[r2SCAN] Y2Os3Be (R-3m): ΔHf = -0.27 eV/atom
[r2SCAN+rVV10] Ca₄Ni₅N₅ (P4/m): ΔHf = -0.49 eV/atom
[r2SCAN] Na₂TiF₆ (P321): ΔHf = -3.47 eV/atom
[HSE06] RbSr₂Ta₃O₁₀ (P4/mmm): ΔHf = -3.01 eV/atom
[r2SCAN] K3CuMo2O8 (C2): ΔHf = -2.04 eV/atom
[r2SCAN] Mg6RhAl2 (P-62m): ΔHf = -0.16 eV/atom
[r2SCANh] FrRbO (F-43m): ΔHf = -0.94 eV/atom
[r2SCAN+rVV10] LiMnSb (P4/nmm): ΔHf = -0.38 eV/atom
[r2SCAN+rVV10] Pa₂CS₃ (Pccm): ΔHf = -1.50 eV/atom
[r2SCAN] orthorhombic LaYO₃ (Pnma): ΔHf = -3.76 eV/atom
[r2SCAN+rVV10] KBa2NH2 (P-3m1): ΔHf = -0.58 eV/atom
[HSE06] La2MgGeO6 (R-3): ΔHf = -2.95 eV/atom